Calculated properties

* polar orthorhombic (Pca21) HfO2 with Zr on 50% of the cation sites, with the dopants filling adjacent cation planes in turn, normal to the polar phase's a axis, stress-free, Hf16Zr16O64 cell, uniform polarization reversal through the tetragonal structure: HSE06 on r2SCAN+rVV10 geometries (remark: not checked against measurements) switching barrier 58.7 meV per formula unit
* N on O's site in amorphous In-Zn oxide (In:Zn = 2:1), charge 0, with N bonded to In at 2.08 Å, In at 2.11 Å, In at 2.16 Å: DFT-r2SCAN (remark: a learned potential made the glass) Bader charge of that N -1.12 e
* gaseous SeH: ωB97M-V//PBE0-D3(BJ) ground-state spin multiplicity 2
* amorphous oxide with a metal composition of In:Ga:Zn = 1:3:2, O vacancy holding one H (charge 0; as H on metal; the missing O was bonded to 3 Ga; nearest metals Ga at 1.8 Å, Ga at 1.8 Å, Ga at 2.0 Å, Ga at 3.5 Å and Zn at 3.5 Å): LAK on r2SCAN geometries (remark: not checked against measurements; a learned potential made the glass; it may ionize in a larger cell; this form is never the stable one in HSE06) standard deviation of the whole ESR pattern from In, Ga and H hyperfine splittings 78.6 mT, standard deviation of the whole ESR pattern from In, Ga and H hyperfine splittings (without the nucleus that adds most) 46.7 mT, participation ratio of the spin (as a share of a cell of about 170 atoms) 0.053
* Σ13 (431)[-111] symmetric tilt grain boundary in CsCl-type IrAl: DFT-PBEsol (remark: not checked against measurements) work of separation 3.32 J/m²
* β-Si3N4(0001) with 6.0 NH2 and 6.0 NH per nm², band of the wag of NH2 bonded to Si (3 modes per cell), 1.5 nm² cell: rev-vdW-DF2 (remark: not checked against measurements; less sure, as it couples to atoms that were held) infrared intensity (per cell, field normal to the surface) 7.3 km/mol
* gas-phase reaction Hhfac → CF3CCC(CF3)O + H2O, Hhfac: hexafluoroacetylacetone (enol), hfac: hexafluoroacetylacetonate: PBE0-D3(BJ) (remark: the same calculation in ωB97M-V missed its lab check on main-group barriers) activation enthalpy at 298 K (one step) 354.8 kJ/mol, activation entropy at 298 K and 1 bar (one step) 15 J/(mol K)
* a-InZnO (In:Zn = 1:3), Zn atom (neighbours O at 1.95, 1.99, 2.03 and 2.11 Å; nearest metal Zn at 2.89 Å; 2.04 Å from the defect) at an O vacancy (charge +2; the missing O was bonded to 1 In and 4 Zn; nearest metals Zn at 2.0 Å, Zn at 2.0 Å, In at 2.3 Å, Zn at 2.8 Å and Zn at 2.9 Å): LAK ΔSCF on r2SCAN geometries (remark: not checked against measurements; a learned potential made the glass; without the cell's charged background, about 0.2 eV higher per unit of positive charge) core-level Zn 2p binding-energy shift (relative to its element's mean in the defect-free film) 0.59 eV